Computed values

At the a calculation of effective masses (r2SCAN on HSE06+D3's structure, without spin-orbit coupling) level, LiBaSb (Pnma, no. 62) shows a hole mass in the lightest direction of 0.43 mₑ, a hole mass in the heaviest direction of 0.77 mₑ, a holes' distance to the next band at their edge of 0.08 eV, an electrons' least distance to the next band, among the states near their edge of 0.36 eV, a holes' least distance to the next band, among the states near their edge of 0.03 eV and a mean mass of the heavier carrier in r2SCAN of 0.51 mₑ.
At the HSE06 level, BaPb2Cl3F3 (P-62m) shows a net moment of 0.0 μB/atom.
According to r2SCAN, Li8PbO6 (R-3) has a density-of-states mass of the electrons of 0.75 mₑ, an electron mass in the lightest direction of 0.69 mₑ, an electron mass in the heaviest direction of 0.82 mₑ, an electrons' distance to the next band at their edge of 4.84 eV, a density-of-states mass of the holes of 10.03 mₑ and a hole mass in the lightest direction of 1.98 mₑ.
At the r2SCAN level, SrC4O4 (P4/m, no. 83) shows a density of 2.79 g/cm³, an energy above competing phases of 399 meV/atom and a cohesive energy of 6.04 eV/atom.
At the r2SCAN level, KTl(CN)4 (Cmmm) shows an electronic permittivity of 2.22, a lowest optical vibration at Γ of 23 cm⁻¹ and a highest vibration at Γ, with the longitudinal shift of 2282 cm⁻¹.
At the HSE06 level, LiGaTeS (Cc, no. 9) shows a calculated band gap of 3.0 eV.
At the Boltzmann equation in PET-OMat, on a structure that the potential relaxed and DFT didn't level, double perovskite Ba2MgUO6 (temperature: 300) shows a mean lattice thermal conductivity at 300 K by the Boltzmann equation in a learned potential of 3.39 W/(m K), a lattice thermal conductivity in its best direction at 300 K by the Boltzmann equation in a learned potential of 3.39 W/(m K), a lattice thermal conductivity in its worst direction at 300 K by the Boltzmann equation in a learned potential of 3.39 W/(m K), a ratio of the best direction's lattice thermal conductivity to the worst's at 300 K by the Boltzmann equation in a learned potential of 1.00, a mean lattice thermal conductivity with one isotope of each element at 300 K by the Boltzmann equation in a learned potential of 3.41 W/(m K) and a mean width of the phonons, as a share of their frequency, at 300 K by the Boltzmann equation in a learned potential of 3.4 %.
According to a learned potential, harmonic, on a structure that the potential relaxed and DFT didn't, SrCaIBr3 (P2_1, no. 4) has a lowest optical phonon at Γ (negative if imaginary) by a learned potential of 31 cm⁻¹, a highest phonon at Γ without the LO shift by a learned potential of 196 cm⁻¹, a lowest phonon among the waves that double the cell (negative if imaginary) by a learned potential of 26 cm⁻¹, a most imaginary phonon (negative, or 0 if there is none) by a learned potential of 0 cm⁻¹, a top of the phonon spectrum by a learned potential of 234 cm⁻¹ and a mean phonon frequency by a learned potential of 104 cm⁻¹.